DFT results

r2SCAN shifted to the HSE06 gap predicts that Ca2PaS4 [Pbam] has a zero-frequency electronic refractive index of 2.23, a high-frequency dielectric constant of 4.96, an index of refraction at 589 nm of 2.35, an optical birefringence (λ → ∞) of 0.031, a double refraction for 589 nm light of 0.047 and an E_onset (direct absorption, α = 1/μm) of 2.25 eV.

r2SCAN+rVV10 shifted to the HSE06 gap predicts that PuK2Se3 [C2/m] has a zero-frequency electronic refractive index of 2.46, a high-frequency dielectric constant of 6.05, an index of refraction at 589 nm of 2.62, an optical birefringence (λ → ∞) of 0.374, a double refraction for 589 nm light of 0.086 and an E_onset (direct absorption, α = 1/μm) of 1.47 eV.